{"formula": "Ni2Si", "sg": "Pnma", "case": "Ru migration by the vacancy mechanism, on Ni's site, paired with a vacancy of Ni, axes b < a < c", "xc": "RPBE on r²SCAN geometries", "remark": "the same calculation in r2SCAN missed its lab check", "Q at fixed vacancy concentration [eV]": 1.23}
{"formula": "clean InAs(001) with the β2(2×4) reconstruction", "case": "reaction HCl(g) → Cl* + H* (dissociative adsorption) at the two atoms of one dimer (bare As and bare As), dimer in the top layer, surface cell of 2.96 nm²", "xc": "RPBE//r²SCAN+rVV10", "remark": "not checked against measurements", "E_ads of the unreacted molecule (negative = bound) [eV]": 0.03, "E(product) − E(separated reactants) [eV]": 0.70}
{"formula": "ferroelectric orthorhombic hafnium oxide", "case": "Y dopant on a Hf site next to an Y dopant on a Hf site (Y_Hf–Y_Hf), charge -1, spin 1/2, about C1 symmetry, nucleus: Hf with 7 O at 2.03 to 2.28 Å, 4.51 Å from the atom with the most spin", "xc": "r²SCAN on HSE06 geometries", "remark": "this charge is never the stable one; the electron may be partly the host's own", "integrated spin magnetization in the atom's Voronoi volume [electrons]": 0.000}
{"formula": "amorphous In-Zn-O with In:Zn = 1:2", "case": "O atom (bonded to 2 In and 2 Zn at 2.03 to 2.19 Å), quenched, defect-free, sample ID 4", "xc": "r²SCAN", "remark": "such values missed their lab check; a learned potential made the glass", "¹⁷O quadrupolar coupling constant C_Q [MHz]": -2.48, "quadrupolar asymmetry parameter ηQ": 0.45}
{"formula": "elementary step SiH3Cl* → SiH2Cl* + H* on the Si termination of tetragonal MoSi2(112) at 5.6 nm⁻² I precoverage", "case": "1.24 nm² of surface per periodic cell", "xc": "rev-vdW-DF2", "remark": "this method missed its lab check on clean surfaces' barriers; the surface itself rearranges; the layer rearranges into a higher form than its reference, and a lower one may exist; an adsorbed state may be short-lived; the search may have missed a lower arrangement of the layer", "reverse activation energy relative to the separately adsorbed products [eV]": 1.15}
{"formula": "bare α-MoO3 (010) slab", "case": "recoil ejection of O from the surface, individual trajectory of oxygen recoiling perpendicularly outward from 1.95 Å below the slab's highest atom, initial kinetic energy 10.34 eV, 2 O–Mo bonds to the surface, 0 K, 1.29 nm² cell", "xc": "r²SCAN molecular dynamics", "normal component of the O kinetic energy after 61.06 fs [eV]": 0.56, "normal component of the O kinetic energy after 82.06 fs [eV]": 0.42, "normal component of the O kinetic energy after 105.27 fs [eV]": 0.41, "normal component of the O kinetic energy after 125.55 fs [eV]": 0.43, "normal component of the O kinetic energy after 149.55 fs [eV]": 0.43}
{"formula": "amorphous Ga-Zn-O with Ga:Zn = 5:1", "case": "Ga atom (bonded to 5 O; to 4 O without the defect; 3.67 Å from the defect) at an O vacancy (charge 0; the missing O was bonded to 3 Ga; nearest metals Ga at 1.4 Å, Ga at 1.6 Å, Ga at 2.6 Å, Ga at 3.3 Å and Ga at 3.3 Å)", "xc": "r²SCAN", "remark": "such values missed their lab check; a learned potential made the glass; includes a lasting rearrangement of the glass", "⁷¹Ga QCC (C_Q) [MHz]": -19.3, "quadrupolar asymmetry parameter ηQ": 0.70}
{"formula": "solid La(C9H15O2)3(phen) (C9H15O2 has SMILES CC(C)C(=O)C=C([O-])C(C)C)", "case": "hypothetical molecular crystal isostructural with its dysprosium counterpart, space group P21/c, 4 formula units per primitive cell", "xc": "r²SCAN+rVV10//rev-vdW-DF2", "remark": "the same calculation in rev-vdW-DF2 missed its lab check on differences between like compounds", "ΔE_sub (static, no vibrations) [kJ mol⁻¹]": 206.1, "estimated sublimation enthalpy ΔH_sub at 298 K (static ΔE_sub − 2RT) [kJ mol⁻¹]": 201.1}
{"formula": "the reaction Hf(NH2)CpCl2* → Hf(HCl)Cp(NH)Cl* on Hf/N-terminated HfN(100)", "xc": "r²SCAN+rVV10//rev-vdW-DF2", "remark": "this method puts whole depositions too far uphill", "reaction energy relative to isolated adsorbed species, without coadsorbate interactions [eV]": 2.60}
{"formula": "amorphous Ga-Zn-O with Ga:Zn = 1:5", "case": "Zn atom (bonded to 4 O; 3.62 Å from the defect) at interstitial H (charge -1; as a hydroxyl; nearest metals Zn at 2.3 Å, Zn at 2.3 Å, Ga at 2.4 Å, Zn at 2.4 Å and Zn at 2.6 Å)", "xc": "r²SCAN", "remark": "not checked against measurements; a learned potential made the glass; it may ionize in a larger cell; metals trap two of the electrons, and in HSE06 such forms are almost never as stable as charge +1; without the cell's charged background, about 0.2 eV higher per unit of positive charge; with the core hole its sign may differ", "initial-state contribution to the Zn 1s binding energy shift from the average over Zn atoms in the defect-free film [eV]": -0.24, "initial-state zinc 1s core-electron binding energy minus that of the same atom without the defect [eV]": 0.06}
{"formula": "Ti diffusion along the coincidence interface of Cu(111) with β-Si3N4(0001)", "case": "matched at 9:1 surface cells, rotated by 0°, Si3N4 strained by -0.3% and -0.3%", "xc": "PBEsol", "remark": "the same calculation in r2SCAN missed its lab check; an idealized interface", "ΔE_seg (reference: most stable solute site in bulk Cu, negative = segregation favored) [eV]": -0.73}
{"formula": "Ru(10-10) with 9.8 F per nm² on its terrace", "case": "etch step *RuO2 + *F → RuO2F(g) (the Ru is an adatom, and takes F from the terrace), 0.92 nm² cell", "xc": "transition-state theory on r²SCAN+rVV10", "remark": "not checked against measurements; r2SCAN+rVV10's magnetism here may be an artefact; the products lie above the transition state", "log10[k(25 °C)/s⁻¹] for crossing the barrier": 11.5, "log10[k(250 °C)/s⁻¹] for crossing the barrier": 12.0, "log10[k(600 °C)/s⁻¹] for crossing the barrier": 12.3}
{"formula": "SiO2 on the polar faces of GaN", "case": "N vacancy (charge -1; 1.3 Å into the GaN from the interface at the Ga face (0001) of GaN; nearest its centre are O at 0.3 Å, Ga at 2.0 Å and Ga at 2.0 Å) in a stack", "xc": "PBEsol on HSE06 geometries", "remark": "atoms' shifts narrowly missed their lab check; one small model of the interface; atoms move off their sites", "defect-induced initial-state ΔEB(O 1s) for one atom at a distance of 0.3 Å from the defect center [eV]": 1.45, "defect-induced initial-state Ga 2p binding-energy shift averaged over 2 atoms 2.0 Å from the defect center (lower-valued of 2 site types at that distance) [eV]": -0.32, "initial-state ΔBE(Ga 2p) due to the defect (single atom, higher ΔBE of 2 site types 2.0 Å from defect center) [eV]": -0.20, "defect-induced initial-state ΔEB(Ga 2p) for one atom at a distance of 2.3 Å from the defect center [eV]": -1.68, "defect-induced initial-state ΔEB(O 1s) for one atom at a distance of 3.0 Å from the defect center [eV]": -1.50, "defect-induced ΔEB(N 1s) (initial state, one atom 3.1 Å from the defect center, lower of 2 distinct values there) [eV]": -0.80}
{"formula": "amorphous InGaZnO_x (In/Ga/Zn molar ratio 4/1/1)", "case": "O atom (bonded to 4 In; 3.88 Å from the defect) at interstitial H (charge -1; as H on metal; nearest metals In at 1.9 Å, In at 2.0 Å, In at 2.7 Å, In at 2.9 Å and In at 3.5 Å)", "xc": "r²SCAN", "remark": "such values missed their lab check; a learned potential made the glass; usually not the lowest form at this charge; the sign means little, as η is near 1", "¹⁷O quadrupolar coupling constant C_Q [MHz]": 1.44, "quadrupolar asymmetry parameter ηQ": 0.96}
{"formula": "clean nickel (111) surface", "case": "ordered monolayer of the thiol C6H6S (R-SH → RS* + ½ H2, R = phenyl), surface density 3.21 molecules per nm², 1 in each cell", "xc": "optB88-vdW on rev-vdW-DF2 geometries", "remark": "not checked against measurements; a ring has leant over, and binds through its carbons", "energy of reaction per attached molecule starting from the unfunctionalised substrate and the gas (negative if downhill) [eV]": -1.95}
{"formula": "adsorbed Ni(PF3)4 on Si-terminated NiSi2(111)", "xc": "detailed balance with unit sticking on optB88-vdW//rev-vdW-DF2", "remark": "the same calculation in rev-vdW-DF2 missed its lab check on binding energies", "log10 of the rate constant for desorption in s⁻¹ at 200 °C": 10.4, "log10 of the rate constant for desorption in s⁻¹ at 300 °C": 11.5, "log10 of the rate constant for desorption in s⁻¹ at 400 °C": 12.2}